Calculated properties

Compound  Symmetry  System  Theory  Remark  Isotropic component of the germanium-73 hyperfine tensor [MHz]  ⁷³Ge axial hyperfine parameter b (defined by A∥ = a + 2b) [MHz]
zinc-blende Si0.5Ge0.5  -  native germanium interstitial (Ge_i), an ordered alloy, charge +1, spin 1/2, about Cs symmetry, nucleus: Ge with 4 Ge at 2.44 to 2.60 Å and 1 Si at 2.47 Å, part of the defect, 2.47 Å from the atom with the most spin  DD-PBE0 on HSE06 geometries  this charge is never the stable one; the isotropic part lacks core polarization  -33.3  -1.49
diamond-cubic Ge  Fd-3m  vacancy of Ge next to a vacancy of Ge, at the measured lattice, charge -2, spin 1, about C2h symmetry, nucleus: Ge with 4 Ge at 2.45 to 2.49 Å, 2.49 Å from the atom with the most spin, mean of 4 alike  HSE06  the ground state is unsure; probably depends on the cell's size; the isotropic part lacks core polarization  -4.38  -0.68
rutile GeO2  P42/mnm  vacancy of Ge next to interstitial H, charge -2, spin 1/2, about Cs symmetry, nucleus: Ge with 6 O at 1.86 to 1.92 Å, 1.92 Å from the atom with the most spin  PBEsol on HSE06 geometries  the isotropic part lacks core polarization  10.7  0.19